formula & symmetry & method & average volume per atom [Å³/atom] \\
\hline
copper sesquioxide (Cu$_2$O$_3$) & Fdd2 & r2SCAN & 9.8 \\
W$_6$Ge & P4/nmm & r2SCAN & 15.7 \\